{"compound": "non-crystalline InGaZnO4 formed by cooling at 270 kelvin per picosecond", "system": "In atom (bonded to 4 O; 3.04 Å from the defect) at interstitial H (charge +1; as a hydroxyl; nearest metals Ga at 2.6 Å, Zn at 2.7 Å, In at 2.7 Å, In at 3.0 Å and In at 3.0 Å)", "method": "HSE06 on r²SCAN geometries", "remark": "such values missed their lab check, which had only other elements; a learned potential made the glass; includes a lasting rearrangement of the glass; the sign means little, as η is near 1", "quadrupole coupling C_Q of ¹¹⁵In [MHz]": 138}
{"compound": "In2O3 in the amorphous phase", "system": "In atom (bonded to 6 O; 3.58 Å from the defect) at an O vacancy (charge +2; the missing O was bonded to 4 In; nearest metals In at 2.2 Å, In at 2.5 Å, In at 2.9 Å, In at 3.0 Å and In at 3.6 Å)", "method": "HSE06 on r²SCAN geometries", "remark": "such values missed their lab check, which had only other elements; a learned potential made the glass", "quadrupole coupling C_Q of ¹¹⁵In [MHz]": -162}